Calculated properties

N7Nb4Ta3 (space group C2/m), 6 GPa by DFT-r2SCAN -> density of states within about 0.4 eV of the Fermi level 0.361 states/eV per atom
Al6SSe5, ultrathin sheet, in-plane strain: +0.5%, biaxial by DFT-PBEsol -> electron affinity 3.97 eV
Sn (space group Pm-3m) by PBE+SOC -> density of states within about 0.4 eV of the Fermi level 0.561 states/eV per atom
anatase titanium dioxide, (100) biaxial strain, ε = +1.5% by DFT-r2SCAN -> electron effective mass 0.65 electron masses; vs experiment: unstrained TiO2 (anatase, I41/amd): electron mass 1 m_e (smallest effective mass, slightly oxygen-deficient)